trigonal BaI$_{2}$ (P31m), substitutional sulfur impurity at the iodine site ($\mathrm{S_{I}}$) (4-fold site), 1 in every 18 substituted / r²SCAN / unit-cell edge length a 9.184 Å / unit-cell parameter c 5.198 Å / average distance from the dopant site to its 4 nearest neighbors 3.198 Å / change in cell volume per atom -1.821 %
triclinic FeGe$_{11}$N$_{12}$O$_{6}$ (P1) / HSE06 / unit-cell edge length a 7.544 Å / b lattice parameter 7.562 Å / unit-cell parameter c 7.774 Å
trigonal Li$_{2}$CeN$_{2}$ (P$\bar{3}$m1) / LAK / computed minimum direct band gap 1.842 eV
tetragonal GaP (P4$_{2}$/mnm), substitutional selenium impurity at the phosphorus site ($\mathrm{Se_{P}}$), 1 in every 16 substituted / PBEsol / substitutional energy 0.53 eV